DFT results

crystal & space group & case & functional & remark & result \\
\hline
CoSi$_{2}$ (cobalt disilicide) & I4/mcm, tetragonal & 3 GPa & optB88-vdW & without LO-TO splitting & top optical phonon 419 cm-1 \\
ordered Sn$_{2}$Se$_{1.5}$S$_{1.5}$ & P2/m, monoclinic & - & r2SCAN+D3(BJ) & - & volume 25 Å³/atom \\
BaMgPH & P6$_{3}$mc, hexagonal & - & PET-OMAD-S+D3(BJ) (machine-learned potential) & - & lowest optical phonon at the zone centre (negative if imaginary) 71.19 cm⁻¹ \\
Cd3HgTe4 & R3m & +1.5% uniaxial strain along [1-100] & r²SCAN & - & lowest optical phonon at the zone centre (negative if imaginary) 19.46 cm⁻¹ \\